When the reaction C8H10N* + H2O → PhNMe2 + OH* at a full inhibitor layer of N,N-dimethylaniline (bound by PhNMe2 → C8H10N* + ½ H2; 1.9 per nm²) on Ru(0001) (clean surface) (1.57 nm² cell) is calculated with RPBE//r2SCAN+rVV10 (remark: r2SCAN+rVV10 missed its lab check on layers' densities and losses; a higher saddle may lie on the way), the E_TS − E_IS, with the adsorbed state as initial state (IS) is 1.29 eV and the TS energy relative to separated reactants is 1.37 eV.
When the reaction [C4H9S]* + HfCp(OMe)3 → OMe* + [C4H9S]Hf(C5H5)(OMe)2 (HfCp(OMe)3 = (cyclopentadienyl)trimethoxohafnium) at a full inhibitor layer of butanethiol (bound by BuSH → C4H9S* + ½ H2; 6.1 per nm²), less one molecule per cell, on Cu(111) (clean surface) (1.48 nm² cell) is calculated with r2SCAN+rVV10 (remark: not checked against measurements), the E(separated products) − E(separated reactants) is 1.77 eV.